Computed values

According to optB88-vdW//rev-vdW-DF2, CH2CH2OH(ads) → CH2CHOH(ads) + H(ads) on the Mo(110) surface (remark: not checked against measurements) has a reaction energy for separately adsorbed reactants and products of -0.41 eV.